Simulation summary

Crystal	Symmetry	Case	Functional	Remark	Result
vertical Bi2Se3/SnS heterostructure of monolayers	-	-	HSE06 with a spin-orbit shift	unreliable, as it has next to no gap	calculated bandgap of SnS 2.126 eV; calculated bandgap of Bi2Se3 0.792 eV
tetragonal VRh5Zn4	P4/mmm, tetragonal	-	DFT (r2SCAN)	-	Curie point temperature 193 K
monoclinic Mn2FeO4	C2/c, monoclinic	-	r2SCAN+U	-	volume 11 Å³/atom
tetragonal PtCu3	I4/mmm, tetragonal	-	DFT (r2SCAN)	-	principal EFG component V_zz at the Pt site 1.73 ×10²¹ V/m²; platinum electric field gradient (EFG) asymmetry parameter 0.00
LaAuGa2	Cmcm	197Au Mössbauer spectrum	DFT (r2SCAN)	-	Au Mössbauer ΔE_Q 0.28 mm/s; principal EFG component V_zz at the Au site 2.41 ×10²¹ V/m²; gold electric field gradient (EFG) asymmetry parameter 0.71
BaRhZn	P4/nmm	-	DFT (r2SCAN)	-	worst-axis resistivity scaling figure of merit ρ_0 × λ 40.6 ×10⁻¹⁶ Ω m²
trigonal LaScPt2Ga2	P-3m1, trigonal	-	DFT (r2SCAN)	-	principal EFG component V_zz at the Pt site 36.4 ×10²¹ V/m²; platinum electric field gradient (EFG) asymmetry parameter 0.00
tetragonal UFe5Si3	P4/mmm, tetragonal	-	DFT (r2SCAN)	-	unscreened plasma frequency 3.72 eV; root-mean-square Fermi velocity 3.29 ×10⁵ m/s; ρλ 13.8 ×10⁻¹⁶ Ω m²; min. plasma freq. 3.37 eV; largest intraband plasma frequency 3.89 eV; best-axis ρλ 13.7 ×10⁻¹⁶ Ω m²
orthorhombic Li2MgBr4	Cmmm, orthorhombic	Mn-for-Mg substitution, in the growth that favours it most	r2SCAN with HSE06 band edges	-	defect formation energy at mid-gap 0.01 eV
BaGeTeO6	P-6c2	Te on Ge's site	r2SCAN with HSE06 band edges	further charges may be stable	(+2/0) thermodynamic transition level above the valence band edge 3.03 eV; (+2/0) thermodynamic transition level below the conduction band edge 1.92 eV
Ba3Hf2O7	I4/mmm	La on Ba's site, site 4e at 0 0 0.19, in the growth that favours it most	r2SCAN with HSE06 band edges	further charges may be stable	defect formation energy at mid-gap -0.84 eV
Pb(110)/Y3Al5O12(110)	-	-	r2SCAN+rVV10	-	interfacial dipole energy 0.51 eV
Sc6CrBi2	P-62m	-	r2SCAN with spin–orbit coupling	-	orbital moment of Cr for c-axis magnetisation -0.015 Bohr magnetons; orbital moment of Bi for c-axis magnetisation 0.007 Bohr magnetons; Cr orbital moment for magnetization along the a axis -0.016 Bohr magnetons; Bi orbital moment for magnetization along the a axis 0.008 Bohr magnetons
orthorhombic Ba2RhIrN2	Pmmm, orthorhombic	-	DFT (r2SCAN)	-	visible light transmittance of a 10 nm film 52 %
ordered Hf0.5Zr0.5O2	Cmmm, orthorhombic	Ta-for-Zr substitution	r2SCAN with HSE06 band edges	further charges may be stable	(+1/0) thermodynamic transition level below the conduction band edge 0.78 eV
Sc6WO12	R-3	W on Sc's site	r2SCAN with HSE06 band edges	-	N_unpaired (q = -3) 2
tetragonal ZrPtAl5	P4/mmm, tetragonal	-	DFT (r2SCAN)	-	principal EFG component V_zz at the Pt site 11.0 ×10²¹ V/m²; platinum electric field gradient (EFG) asymmetry parameter 0.00
monoclinic RbMn(SO4)2	C2/m, monoclinic	-	r2SCAN with spin–orbit coupling	-	orbital magnetic moment of manganese with spins along [1 −0.03 0.33] -0.026 Bohr magnetons; orbital magnetic moment of manganese with spins along [−0.26 0.18 1] -0.004 Bohr magnetons
cubic CaCu3Ir4O12	Im-3, cubic	-	DFT (r2SCAN)	-	iridium electric field gradient (EFG) asymmetry parameter 0.00; magnitude of the Ir quadrupole coupling constant 177 MHz; max. NQR freq. (Ir) 88.5 MHz
tetragonal WFe5	P4/mmm, tetragonal	-	r2SCAN with spin–orbit coupling	-	orbital moment of W for c-axis magnetisation 0.040 Bohr magnetons; W orbital moment for magnetization along the a axis 0.041 Bohr magnetons
BaAgSb	P63/mmc	Mn on Ag's site	r2SCAN+rVV10 with HSE06 band edges	-	(+1/0) thermodynamic transition level above the valence band edge 0.20 eV; (+1/0) thermodynamic transition level below the conduction band edge 0.30 eV
CaAs	P63/mmc	-	r2SCAN+rVV10	-	energy above hull (E_hull) 31 meV per atom
La2CoN	Immm	-	r2SCAN with spin–orbit coupling	-	orbital magnetic moment of lanthanum with spins along [0 1 0.01] -0.003 Bohr magnetons; orbital magnetic moment of nitrogen with spins along [0 1 0.01] 0.002 Bohr magnetons; La orbital moment for magnetization along the a axis -0.002 Bohr magnetons; Co orbital moment for magnetization along the a axis 0.071 Bohr magnetons; N orbital moment for magnetization along the a axis -0.002 Bohr magnetons
hexagonal LaRhPt	P-6m2, hexagonal	-	DFT (r2SCAN)	-	principal EFG component V_zz at the Rh site -1.96 ×10²¹ V/m²